Computed values

compound & symmetry & theory & result \\
\hline
C6H4BO2Cl & C2/c & r2SCAN+rVV10 & mean atoms-in-molecules (AIM) charge on C 0.15 e; mean atoms-in-molecules (AIM) charge on H 0.08 e; mean atoms-in-molecules (AIM) charge on B 2.30 e; mean atoms-in-molecules (AIM) charge on O -1.37 e; mean atoms-in-molecules (AIM) charge on Cl -0.74 e \\
SrPdGa & Pnma, No. 62 & r2SCAN & mean atoms-in-molecules (AIM) charge on Sr 1.32 e; mean atoms-in-molecules (AIM) charge on Pd -1.13 e; mean atoms-in-molecules (AIM) charge on Ga -0.19 e \\
HfIn$_{3}$ & I4/mmm, No. 139 & r2SCAN & mean atoms-in-molecules (AIM) charge on Hf 1.13 e; mean atoms-in-molecules (AIM) charge on In -0.38 e \\
FeCm$_{2}$SbO$_{7}$ & Imma, No. 74 & r2SCAN+U & mean atoms-in-molecules (AIM) charge on Fe 1.96 e; ⟨q$_{Bader}$⟩(Cm) 2.14 e; mean atoms-in-molecules (AIM) charge on Sb 3.06 e; mean atoms-in-molecules (AIM) charge on O -1.33 e \\
LaVS$_{3}$ & Pnma, No. 62 & r2SCAN & mean atoms-in-molecules (AIM) charge on La 1.91 e; mean atoms-in-molecules (AIM) charge on V 1.51 e; mean atoms-in-molecules (AIM) charge on S -1.14 e \\
lithium antimonate & Pnna, No. 52 & r2SCAN & mean atoms-in-molecules (AIM) charge on Li 0.91 e; mean atoms-in-molecules (AIM) charge on Sb 3.07 e; mean atoms-in-molecules (AIM) charge on O -1.33 e \\
SrFeIrO5 & P-1 & r2SCAN+U & mean atoms-in-molecules (AIM) charge on Sr 1.65 e; mean atoms-in-molecules (AIM) charge on Fe 1.79 e; mean atoms-in-molecules (AIM) charge on Ir 2.11 e; mean atoms-in-molecules (AIM) charge on O -1.11 e \\
C$_{9}$H$_{13}$N$_{3}$O$_{3}$ & P-1, No. 2 & r2SCAN+rVV10 & mean atoms-in-molecules (AIM) charge on C 0.56 e; mean atoms-in-molecules (AIM) charge on H 0.09 e; mean atoms-in-molecules (AIM) charge on O -1.20 e; mean atoms-in-molecules (AIM) charge on N -0.89 e \\
LaYPd$_{4}$Ga$_{2}$ & Pmc2$_{1}$, No. 26 & r2SCAN & mean atoms-in-molecules (AIM) charge on La 1.50 e; mean atoms-in-molecules (AIM) charge on Y 1.76 e; mean atoms-in-molecules (AIM) charge on Pd -0.88 e; mean atoms-in-molecules (AIM) charge on Ga 0.12 e \\
SrZnAl$_{2}$ & Cmcm, No. 63 & r2SCAN & mean atoms-in-molecules (AIM) charge on Sr 1.30 e; mean atoms-in-molecules (AIM) charge on Zn -1.82 e; mean atoms-in-molecules (AIM) charge on Al 0.26 e \\
UCuSn & P6$_{3}$/mmc, No. 194 & r2SCAN & mean atoms-in-molecules (AIM) charge on U 1.37 e; mean atoms-in-molecules (AIM) charge on Cu -0.48 e; mean atoms-in-molecules (AIM) charge on Sn -0.88 e \\
ordered Zr$_{0.5}$Ti$_{0.5}$Fe$_{2}$ & P-3m1, No. 164 & r2SCAN & mean atoms-in-molecules (AIM) charge on Zr 1.34 e; mean atoms-in-molecules (AIM) charge on Ti 1.25 e; mean atoms-in-molecules (AIM) charge on Fe -0.65 e \\
PdSiS & Pca2$_{1}$, No. 29 & r2SCAN & mean atoms-in-molecules (AIM) charge on Pd -0.44 e; mean atoms-in-molecules (AIM) charge on Si 1.36 e; mean atoms-in-molecules (AIM) charge on S -0.91 e \\
Ba8Zn & Fmmm & r2SCAN & mean atoms-in-molecules (AIM) charge on Ba 0.22 e; mean atoms-in-molecules (AIM) charge on Zn -1.77 e \\
Na2CaZnBi2 & Pmc21 & r2SCAN+rVV10 & mean atoms-in-molecules (AIM) charge on Na 0.80 e; mean atoms-in-molecules (AIM) charge on Ca 1.39 e; mean atoms-in-molecules (AIM) charge on Zn 0.08 e; mean atoms-in-molecules (AIM) charge on Bi -1.53 e \\
dittmarite-type NH4NiPO4·H2O & - & r2SCAN+U+rVV10 & mean atoms-in-molecules (AIM) charge on N -1.22 e; mean atoms-in-molecules (AIM) charge on H 0.55 e; mean atoms-in-molecules (AIM) charge on Ni 1.39 e; mean atoms-in-molecules (AIM) charge on P 3.86 e; mean atoms-in-molecules (AIM) charge on O -1.47 e \\
Y$_{2}$MgSnC & P4/mmm, No. 123 & r2SCAN & mean atoms-in-molecules (AIM) charge on Y 1.68 e; mean atoms-in-molecules (AIM) charge on Mg 1.57 e; mean atoms-in-molecules (AIM) charge on Sn -2.30 e; mean atoms-in-molecules (AIM) charge on C -2.62 e \\
C$_{12}$H$_{4}$Cl$_{4}$S$_{4}$ & P2$_{1}$/c, No. 14 & r2SCAN+rVV10 & mean atoms-in-molecules (AIM) charge on C 0.00 e; mean atoms-in-molecules (AIM) charge on H 0.12 e; mean atoms-in-molecules (AIM) charge on S 0.10 e; mean atoms-in-molecules (AIM) charge on Cl -0.22 e \\
Lu3TlN & Pm-3m, no. 221 & r2SCAN & mean atoms-in-molecules (AIM) charge on Lu 1.46 e; mean atoms-in-molecules (AIM) charge on Tl -2.32 e; mean atoms-in-molecules (AIM) charge on N -2.07 e \\
Cs2MnF6 & Fm-3m & r2SCAN+U & mean atoms-in-molecules (AIM) charge on Cs 0.94 e; mean atoms-in-molecules (AIM) charge on Mn 2.25 e; mean atoms-in-molecules (AIM) charge on F -0.69 e \\
Mg$_{6}$Rh$_{5}$Ir & Immm, No. 71 & r2SCAN & mean atoms-in-molecules (AIM) charge on Mg 1.59 e; mean atoms-in-molecules (AIM) charge on Rh -1.51 e; mean atoms-in-molecules (AIM) charge on Ir -1.97 e \\
V$_{3}$Cr$_{2}$Pd & P4/mmm, No. 123 & r2SCAN & mean atoms-in-molecules (AIM) charge on V 0.62 e; mean atoms-in-molecules (AIM) charge on Cr -0.39 e; mean atoms-in-molecules (AIM) charge on Pd -1.09 e \\
V$_{14}$MoRu & P4/mmm, No. 123 & r2SCAN & mean atoms-in-molecules (AIM) charge on V 0.21 e; mean atoms-in-molecules (AIM) charge on Mo -1.13 e; mean atoms-in-molecules (AIM) charge on Ru -1.81 e \\
InSn$_{5}$Se$_{6}$ & C2/m, No. 12 & r2SCAN+rVV10 & mean atoms-in-molecules (AIM) charge on In 0.83 e; mean atoms-in-molecules (AIM) charge on Sn 0.92 e; mean atoms-in-molecules (AIM) charge on Se -0.90 e \\
Ra$_{3}$Nb$_{2}$S$_{7}$ & I4/mmm, No. 139 & r2SCAN+rVV10 & mean atoms-in-molecules (AIM) charge on Ra 1.54 e; mean atoms-in-molecules (AIM) charge on Nb 1.90 e; mean atoms-in-molecules (AIM) charge on S -1.21 e \\
Ca2CuPo4O10Cl2 & P-1 & r2SCAN+U & mean atoms-in-molecules (AIM) charge on Ca 1.65 e; mean atoms-in-molecules (AIM) charge on Cu 1.18 e; mean atoms-in-molecules (AIM) charge on Po 2.29 e; mean atoms-in-molecules (AIM) charge on Cl -0.76 e; mean atoms-in-molecules (AIM) charge on O -1.21 e \\
BaSrGe$_{3}$ & Cmmm, No. 65 & r2SCAN & mean atoms-in-molecules (AIM) charge on Ba 1.25 e; mean atoms-in-molecules (AIM) charge on Sr 1.42 e; mean atoms-in-molecules (AIM) charge on Ge -0.89 e \\
Na2CrSbTe4 & P2/m & r2SCAN+rVV10 & mean atoms-in-molecules (AIM) charge on Na 0.84 e; mean atoms-in-molecules (AIM) charge on Cr 1.08 e; mean atoms-in-molecules (AIM) charge on Sb 0.71 e; mean atoms-in-molecules (AIM) charge on Te -0.87 e \\
Eu$_{2}$Tl$_{3}$In & P3m1, No. 156 & r2SCAN & mean atoms-in-molecules (AIM) charge on Eu 1.23 e; mean atoms-in-molecules (AIM) charge on Tl -0.69 e; mean atoms-in-molecules (AIM) charge on In -0.39 e \\
CaPdAl$_{3}$ & Pnma, No. 62 & r2SCAN & mean atoms-in-molecules (AIM) charge on Ca 1.32 e; mean atoms-in-molecules (AIM) charge on Pd -3.57 e; mean atoms-in-molecules (AIM) charge on Al 0.75 e \\
Mn$_{3}$FeNi$_{12}$ & P4/mmm, No. 123 & r2SCAN & mean atoms-in-molecules (AIM) charge on Mn 0.68 e; mean atoms-in-molecules (AIM) charge on Fe 0.52 e; mean atoms-in-molecules (AIM) charge on Ni -0.21 e \\
C$_{2}$H$_{8}$Co$_{2}$O$_{8}$P$_{2}$ & P2$_{1}$/c, No. 14 & r2SCAN+rVV10 & mean atoms-in-molecules (AIM) charge on Co 1.43 e; mean atoms-in-molecules (AIM) charge on H 0.35 e; mean atoms-in-molecules (AIM) charge on C -0.68 e; mean atoms-in-molecules (AIM) charge on P 3.65 e; mean atoms-in-molecules (AIM) charge on O -1.45 e \\